Calculations on monoclinic RhMnAu2S4 (P2) (1 + 1 superlattice) with r²SCAN yield a net magnetic moment μ of 0.47 μB per atom.

With r²SCAN, we obtain for Ti2W4MnCo (P-4m2) (1 + 1 superlattice) a net magnetic moment μ of 0.19 μB per atom.